Within HISS, V_O plus 2 N replacing 2 neighboring O, near the a-Al2O3/a-InGaZnO4 heterointerface (2.4 Å into the a-InGaZnO4 from interface 1) (remark: one site in one model; involves a charge at which two N have bonded as N2 or its anion; a nearby site is lower; a lower state of another sort isn't counted; the defect moves or rebonds away from this site; includes a wider rearrangement of the stack; the same calculation in HSE06 missed its lab check) is found to have a transition level above valence band of amorphous InGaZnO4 (+5/+4) of 2.24 eV.

O_i point defect near the interface of a-SiO2 on a-InGaZnO4 (1.8 Å into the amorphous InGaZnO4 from interface 1, bonded to 1 In + 1 Si + 1 Zn at charge +2, bonded to 1 In + 1 Si + 1 Zn at charge -2) was studied in DFT-HSE06 (remark: one site in one model; includes a wider rearrangement of the stack; the defect moves or rebonds away from this site; not converged with the cell's size; its depth differs with its charge; this method missed its lab check), where its transition level above valence band of amorphous InGaZnO4 (0/-2) equals 1.87 eV, its transition level below conduction band of amorphous InGaZnO4 (0/-2) equals 0.75 eV, its transition level above valence band of amorphous SiO2 (0/-2) equals 2.28 eV and its transition level below conduction band of amorphous SiO2 (0/-2) equals 5.20 eV.